Calculated properties

SevenNet-0 (machine-learned potential) run on cubic PdGaAl intermetallic in F-43m, no. 216 finished: E_f = -0.6 eV atom⁻¹
PET-OMat-S (machine-learned potential) run on Nb3As in Pm-3n finished: minimum optical phonon frequency ω_min at the Γ point (imaginary modes negative) = 69.38 cm-1
PBEsol run on CuTiGe in I4/mmm finished: ρλ figure of merit for basal-plane transport = 15.61 10⁻¹⁶ Ω m², c-axis resistivity–mean free path product = 21.23 10⁻¹⁶ Ω m², ν_VRH = 0.268, longitudinal sound speed in the polycrystalline material = 6.007 km/s, transverse sound velocity v_t of the polycrystalline aggregate = 3.382 km/s, Debye temperature Θ_D from the average sound velocity = 462.9 K
LDA run on rhombohedral GaAlPSb in R3m, no. 160 finished: E_f = -0.3 eV atom⁻¹
HSE06 run on cubic MgAgPtZn intermetallic in F-43m, no. 216 finished: theoretical energy gap = 0.0 eV
MS-PBEl run on orthorhombic NbMo₂Ir intermetallic in Ama2, no. 40 finished: E_f = -0.2 eV atom⁻¹
HISS+SOC run on Rh4Bi4Se3S in R3 finished: theoretical lowest direct bandgap = 1.218 eV
HSE06 run on orthorhombic Cs₂PtCl₂Br₂ in Pmm2, no. 25, -3% (001) biaxial strain (remark: without LO-TO splitting) finished: highest phonon wavenumber at q = 0 (without LO–TO splitting) = 309 cm-1
r2SCAN run on orthorhombic FrAuS (francium gold sulfide) in Cmcm, no. 63 finished: V/N = 40 Å³/atom
PBEsol+SOC run on orthorhombic Sc₃VO₄Br₄ in Fmm2, no. 42, at 6 gigapascals finished: net spin moment = 0.2 Bohr magnetons per atom
GW (G0W0@r2SCAN) run on trigonal K₂CuIrH₆ (potassium copper iridium hydride) in P-3m1, no. 164, +0.5% (0001) biaxial strain finished: theoretical energy gap = 3.3 eV
TASK run on tetragonal Ag₂HgGeS₄ in I-42m, no. 121 finished: hole effective mass (harmonic mean over directions) = 0.405 mₑ
r2SCAN run on monoclinic Ca₂ZnO₃ (calcium zinc oxide) in Cc, no. 9 (remark: doubtful) finished: hole effective mass (harmonic mean over directions) = 3.511 mₑ
PBEsol run on tetragonal NaBaBi intermetallic in P4/nmm, no. 129 (remark: doubtful: the gap is so narrow that the bands may be inverted) finished: m_e* = 0.07 mₑ
PBEsol run on rhombohedral LiAl₂BiO₆ (lithium aluminum bismuth oxide) in R3, no. 146 (remark: doubtful) finished: ε_s = 13
PBEsol run on tetragonal ZrNbSb (zirconium niobium antimonide) in I4/mmm, no. 139 (remark: without LO-TO splitting) finished: highest phonon wavenumber at q = 0 (without LO–TO splitting) = 244 cm-1